Computed values

At the DFT (r2SCAN) level, iron gallium selenide (FeGa₂Se₄) [I4̄, tetragonal] (elements: metals) shows a minimum site-exchange energy of two unlike atoms of 0.20 eV. According to DFT (r2SCAN), Cu₂GeTe₃ [Cc, monoclinic] has a minimum site-exchange energy of two unlike atoms of 0.87 eV. According to DFT (r2SCAN), Rh₂VSn intermetallic [I4/mmm, tetragonal] has a minimum site-exchange energy of two unlike atoms of 1.24 eV. At the DFT (r2SCAN) level, samarium manganese phosphide (Sm₂Mn₁₂P₇) [P6̄, hexagonal] shows a minimum site-exchange energy of two unlike atoms of 2.48 eV. At the r2SCAN+rVV10 level, barium silver lead sulfide (BaAg₂PbS₃) [P2₁/c, monoclinic] shows a minimum site-exchange energy of two unlike atoms of -0.18 eV. At the DFT (r2SCAN) level, chalcopyrite BeSiAs₂ shows a minimum site-exchange energy of two unlike atoms of 0.99 eV. According to r2SCAN+rVV10, YSb3Te6 [P21/m] has a minimum site-exchange energy of two unlike atoms of 0.19 eV. According to DFT (r2SCAN), CaZn intermetallic [Cmcm, orthorhombic] (remark: another defect is cheaper) has a minimum site-exchange energy of two unlike atoms of 1.89 eV. At the DFT (r2SCAN) level, Fe₂NiPt₄Cu intermetallic [P4mm, tetragonal] shows a minimum site-exchange energy of two unlike atoms of -0.54 eV. At the hybrid DFT (HSE06) level, Cu₂SiS₃ [Cmc2₁, orthorhombic] shows a minimum site-exchange energy of two unlike atoms of 2.89 eV. According to DFT (r2SCAN), tungsten germanide (WGe₂) [Pnma, orthorhombic] has a minimum site-exchange energy of two unlike atoms of 3.88 eV. At the DFT (r2SCAN) level, lithium barium antimonide (LiBaSb) [P6₃/mmc, hexagonal] shows a minimum site-exchange energy of two unlike atoms of 2.65 eV. At the DFT (r2SCAN) level, TiCr2 [Fd-3m] shows a minimum site-exchange energy of two unlike atoms of 1.57 eV. At the DFT (r2SCAN) level, Bi3AsSe3 [R3m] (elements: metals) shows a minimum site-exchange energy of two unlike atoms of 0.13 eV. At the r2SCAN+rVV10 level, barium telluride (BaTe₃) [P4̄2₁m, tetragonal] shows a minimum site-exchange energy of two unlike atoms of 2.49 eV. At the DFT (r2SCAN) level, B2 ScCd [Pm-3m] shows a minimum site-exchange energy of two unlike atoms of 1.43 eV.